First-principles data

Compound; Space group; Case; Method; Remark; Result
wet-chemical scission of the tin silicate model compound Sn(OH)3–OSi(OH)3 at its Sn–O linkage by HF combined with H3O⁺ in aqueous medium; -; pathway with the new ligand coordinating to the metal first, 3 additional explicit waters, preformed etchant complex at 1 mol/L; r2SCAN-D4/SMD//B3LYP-D4; "this method missed its lab check; the change with temperature is unreliable; the metal has fewer neighbors than in many solids, so may react far more easily than its film; the metal may hold too few waters; ωB97M-V's barriers on metals are below measured ones; forms with a further bridge, which can be much lower, were left out"; log10 k (Eyring, per bond, k in s⁻¹, 80 °C, 1 M preassociated etchant) 2.8
H2O adsorbed on the Mo(110) surface precovered with 8.0 × 10^14 O atoms/cm²; -; cell cross-section 1.12 nm^2; optB88-vdW//rev-vdW-DF2; the same calculation in rev-vdW-DF2 missed its lab check on clean surfaces; "binding energy to the surface (negative if bound) -0.82 eV; adsorption energy relative to that on the clean surface (positive = destabilized) -0.13 eV"
wurtzite Al0.67Sc0.33N alloyed with Zn and Hf at 4.17% and 4.17% of the cation sites, respectively; -; zero stress, single Al28Sc16Hf2Zn2N48 SQS, monodomain state; LDA; not checked against measurements; "e33 3.16 C/m²; e31 -0.83 C/m²; e15 -0.25 C/m²; substrate-clamped piezoelectric coefficient (e31,f) -3.63 C/m²"
amorphous indium gallium zinc oxide with an atomic ratio of In:Ga:Zn = 1:1:4; -; "Ga atom (bonded to 4 O; 2.48 Å from the defect) at interstitial H (charge +1; as a hydroxyl; nearest metals Zn at 2.3 Å, Ga at 2.5 Å, Zn at 2.5 Å, In at 2.6 Å and Zn at 2.9 Å)"; LAK on r2SCAN geometries; "such values missed their lab check; a learned potential made the glass; includes a lasting rearrangement of the glass"; ⁷¹Ga quadrupole coupling constant (C_Q) 8.2 MHz
gas-phase ion-pair formation e⁻ + SiCpCl2 → SiCl2⁻ + Cp⁺ + e⁻; -; -; B2GP-PLYP-D3(BJ)//ωB97X-D3(BJ); not checked against measurements; thermodynamic energy threshold E_thr at 0 K 8.39 eV
the gas-phase reaction TaMeCl4 → TaCl4 + Me; -; -; a collision-limit estimate on ωB97M-V//PBE0-D3(BJ); not checked against measurements; "upper limit of log10 k∞ (k∞ in s⁻¹) at 200 °C -6.1; upper limit of log10 k∞ (k∞ in s⁻¹) at 300 °C -1.9; upper limit of log10 k∞ (k∞ in s⁻¹) at 400 °C 1.1"
tin at the coincidence-lattice interface of molybdenum (110) with the (0001) face of β-phase Si3N4; -; solute on an Mo site, 3.1 Å from the interface, 1.05 nm²/solute, 15:2 matched surface cells, rotated 19.5°, Si3N4 strained by 3.6%/1.5%; r²SCAN; "not checked against measurements; an idealized interface, with no sites tried inside the Si3N4"; E_seg relative to a substitutional site in bulk Mo (negative if bound) 0.08 eV
Σ11 (441)/(-2-25)[1-10] asymmetric tilt grain boundary in bcc Ta; -; -; PBEsol + SOC + Landauer transport; "the same calculation in r2SCAN missed its lab check; may depend on the cell's size"; "ASR (area-specific resistance) 0.862 fΩ m²; mean electron reflection probability for incidence from the (441) grain 60.1 %; mean electron reflection probability for incidence from the (-2-25) grain 60.5 %; area-normalized Landauer conductance 0.6994 ×10¹⁵ S/m²"
Ru(cyclo[CCHCHCHCH])* dissociation on Al-terminated RuAl(100) (forming Ru* + cyclo[CCHCHCHCH]*); -; -; optB88-vdW//rev-vdW-DF2; "the same calculation in rev-vdW-DF2 missed its lab check; DFT didn't follow the whole path"; ETS − EIS, with the adsorbed reactant as initial state 1.17 eV
4H-SiC; P63mc, #186; O in an interstitial position, 4H polytype, charge -1, spin 1/2, about Cs symmetry, nucleus: C with 4 Si at 1.88 to 1.89 Å, 4.47 Å from the atom with the most spin, mean of 2 alike; r2SCAN on HSE06 geometries; "this charge is never the stable one; probably depends on the cell's size; in a test radical the isotropic part was over 25% off the all-electron value"; "isotropic ¹³C hyperfine coupling constant 24.5 MHz; anisotropic ¹³C HFC A_aniso (A∥ = A_iso + 2A_aniso) 1.10 MHz"
β-Si3N4(0001) surface with 6.0 NH2 and 6.0 NH groups per nm²; -; "N atom (in AlCl2H5HfN3; bonded to 2 H, Al and Hf) of the adsorbed product of the step Hf-N-H* + AlCl3 → Hf-N-AlCl2* + HCl (earlier: HfCl4 binds at N-H and loses Cl as HCl, then NH3 replaces the grafted group's Cl with NH2, releasing HCl (three times)), θ = 0.67 nm⁻²"; HSE06 ΔSCF on r2SCAN+rVV10 geometries; "not checked against measurements; the product may have lower forms"; N 1s chemical shift referenced to the nitrogen atom bonded to 3 H in the free NH3 molecule -3.39 eV
an O vacancy holding one H in amorphous In-Sn-Zn oxide (In:Sn:Zn = 3:1:2); -; -; HISS; "a learned potential made the glass; not checked against measurements; some of its traps are shallow in r2SCAN, and may ionise in a larger cell"; "standard deviation of the (+1/-1) charge transition level over sites 0.37 eV; standard deviation over sites of the transition level ε(+1/-1), including any exothermic hop at each charge 0.37 eV"
gaseous As2H4; -; name: diarsane; binary-encounter-Bethe (BEB) theory on Hartree-Fock orbitals with an ωB97M-V threshold; not checked against measurements; "peak electron-impact TICS 9.79 Å²; incident electron energy at maximum ionization cross section 56 eV"
H-passivated Si(100)-2×1 with each dimer atom bonded to one H; -; reaction Si-H* + SiH3(NSi2H6) → Si-NSi2H6* + SiH4, cell footprint 1.18 nm², gas pressure set to 10 Pa; transition-state theory on ωB97M-V//r2SCAN+rVV10; "r2SCAN+rVV10 missed its lab check on sticking probabilities; the saddle covers only part of the step; with estimated vibrations"; base-10 logarithm of the unimolecular rate constant from the adsorbed state in s⁻¹ at 250 °C -5.7
C at the coincidence interface of Rh(111) with Ta-terminated WC-type TaN(0001); -; one solute atom per 1.00 nm², matched at 16:13 surface cells, rotated by 13.9°, TaN strained by 1.5% and 1.5%; PBEsol; "the same calculation in r2SCAN missed its lab check; an idealized interface, with no sites tried inside the TaN; the conductor would break within itself first"; free-surface minus interface segregation energy per solute atom (Rice-Wang, negative = embrittling), with the solute on the Rh fracture surface 0.03 eV
B1 TaC; -; -; PBEsol; "not checked against measurements; the phonons aren't converged"; resistivity–mean free path product, constant-λ approximation 6.94 ×10⁻¹⁶ Ω m²
wurtzite Al0.75Sc0.25N with Ga on 8.33% of the cation sites; -; (0001) film at +2% biaxial strain, one quasi-random Al32Sc12Ga4N48 cell, lowest unconstrained path found for polarization reversal in 48 formula units; LDA; not checked against measurements; ferroelectric switching barrier 58.8 meV per formula unit
orthorhombic Hf0.5Zr0.5O2 capacitor with TiN(111) electrodes and an excess of 5.6 oxygen atoms per nm²; -; "N atom (bonded to 5 Ti at 2.00 to 2.15 Å; 2.1 Å from the defect's centre; 1.1 Å into the electrode from the electrode's outer plane that the polarization points towards) (the higher in binding energy of 2 such) at a Ti vacancy (in the electrode's outer plane that the polarization points towards) in a stack"; r2SCAN ΔSCF; "atoms' shifts narrowly missed their lab check; one small model of the interface; the oxide has a head-to-head domain wall"; N 1s core-level shift relative to the same atom in the defect-free structure -0.66 eV
added lithium atom in amorphous SiO2 of normal density made by bond switching; -; total cell charge +1, mean over cells of the lowest-energy site; r²SCAN; "this method missed its lab check; the glass is a bond-switching model"; nearest-neighbor distance of Li 1.98 Å
reaction Al(CH3CH(CH2)CH3)(iPr-amd)* → Al(iPr-amd)* + CH3CH(CH2)CH3* on Al/Co-terminated CoAl(110); -; iPr-amd: N,N'-diisopropylacetamidinate; r2SCAN+rVV10//rev-vdW-DF2; "this method puts whole depositions too far uphill; the slab's lower magnetic state isn't used"; ΔE of reaction with adsorbates at infinite separation -0.54 eV
amorphous In-Ga-Zn oxide (In:Ga:Zn = 2:1:2); -; O atom (bonded to 3 In and 1 Zn at 2.05 to 2.28 Å), defect-free, quenched sample 1; r²SCAN; "such values missed their lab check; a learned potential made the glass"; "¹⁷O quadrupole coupling C_Q (eQV_zz/h) 2.04 MHz; asymmetry parameter of the nuclear quadrupole interaction 0.38"
wurtzite ZnO; P63mc, #186; N dopant on an O site, charge -1, atom: O with 4 Zn at 1.95 to 2.02 Å, 3.2 Å from the defect; r2SCAN ΔSCF; such values missed their lab check; "O 1s binding energy shift with respect to the pristine bulk -0.54 eV; initial-state component of the oxygen 1s XPS chemical shift, referenced to the defect-free host -0.52 eV; screening contribution to the O 1s binding-energy shift with respect to the pristine crystal -0.02 eV"
(211) twin boundary in β-tin; -; -; r²SCAN; "r2SCAN puts another bulk phase lower; a lower structure may exist; may depend on the cell's size"; site-to-nucleus distance of the largest interstitial site 2.42 Å
amorphous HfO2 surface with an OH density of 6.7 nm⁻²; -; "reaction O-H* + Hf(MeCp)2Me2 → O-Hf(MeCp)2Me* + CH4 (Hf(MeCp)2Me2 = dimethylbis(methylcyclopentadienyl)hafnium) at a full inhibitor layer of aniline (bound by aniline + OH* → C6H6N* + H2O; 4.2 per nm²), simulation cell cross-section 1.19 nm²"; rev-vdW-DF2//r2SCAN+rVV10; "not checked against measurements; from a constrained structure, not a true saddle; one patch of a glass that a learned potential made"; "apparent barrier (transition state vs. separated reactants) 4.58 eV; transition-state destabilization by the inhibitor (positive if raised), inhibited minus uninhibited surface at their respective best sites 4.86 eV"
Al3Ti; I4/mmm; 0.2 at.% excess Ti, D022 structure; PBEsol + transition-state theory with r2SCAN vibrations; the same calculation in r2SCAN missed its lab check on diffusion in compounds; "Arrhenius activation energy of the basal-plane mass-transport diffusion coefficient of Al (not the tracer coefficient) at 300 °C 2.80 eV; lg(D⊥c/(cm²/s)) of Al, net-transport non-tracer diffusivity, T = 100 °C -39.4; lg(D⊥c/(cm²/s)) of Al, net-transport non-tracer diffusivity, T = 300 °C -26.2; lg(D⊥c/(cm²/s)) of Al, net-transport non-tracer diffusivity, T = 400 °C -22.5"
gas-phase reaction Hf(OiPr)4 + HF → HfF(OiPr)3 + iPrOH; -; -; ωB97M-V//PBE0-D3(BJ); "not checked against measurements; the reactants first form a complex; the barrier from the reactants' complex may be much higher"; "enthalpy of activation, ΔH‡, at T = 298 K for a single step, with separated reactants as the zero of enthalpy -46.9 kJ/mol; single-step Gibbs energy of the transition state relative to separated reactants at 298 K and 1 bar 4 kJ/mol; single-step Gibbs energy of the transition state relative to separated reactants at 500 K and 1 bar 40 kJ/mol; single-step Gibbs energy of the transition state relative to separated reactants at 700 K and 1 bar 75 kJ/mol"
gas-phase reaction Mg(OEt)2 → Mg(OH)(OEt) + C2H4; -; -; r2SCAN-D4//PBE0-D3(BJ); not checked against measurements; HTS − H_reactants at 298 K, single step 245.9 kJ/mol
GeSe2, amorphous phase; -; -; DD-PBE0 on r2SCAN+rVV10 cells; a learned potential made the glass; computed tail-to-tail band gap 2.02 eV
gaseous Zr(NH2)2(NMe2)2; -; -; PBE0-D3(BJ); -; "electric dipole moment 0.37 D; HOMO level -5.96 eV; computed frontier orbital energy gap 5.59 eV; ZPE correction to the electronic energy 554.2 kJ/mol; S°_298 523 J/(mol K); calculated harmonic wavenumber of the strongest IR absorption band 2964 1/cm"
O2 substituting for S in freestanding single-layer GaS; -; -; dielectric-dependent range-separated hybrid r2SCAN; "the defect holds the carrier little better than the perfect sheet does; an unsure charge correction; such values missed their lab check"; "(2−/−) thermodynamic transition level above the valence band edge 4.49 eV; (2−/−) thermodynamic transition level below the conduction band edge -0.20 eV; (-1/-2) charge transition level relative to the vacuum level -2.85 eV"
a free-standing (100) film of 8 cation layers cut from tetragonal (P42/nmc) Hf0.5Zr0.5O2; -; indexed on a 3.6 × 3.6 × 5.2 Å cell, Hf and Zr in alternate planes, at +3% biaxial strain, bare; one-shot HSE06 on r2SCAN+rVV10 orbitals and geometries; "not checked against measurements; it may have no barrier to the lower form; only metastable; the k-mesh can miss a band edge"; Eea relative to the bulk conduction-band edge (mean of both sides) 1.72 eV
Si3N4 on (001)-oriented Si; -; "Si atom (bonded to 1 H at 1.70 Å and 4 Si at 2.34 to 2.51 Å; bonded to the added H; 9.1 Å into the Si from the interface) at interstitial H (charge -1; 8.1 Å into the Si from the interface) in a stack"; r2SCAN ΔSCF on HSE06 geometries; "atoms' shifts narrowly missed their lab check; one small model of the interface; the frozen core made Si's shifts 12% too large in test molecules"; Si 2p core-level shift relative to the same atom in the defect-free structure -0.45 eV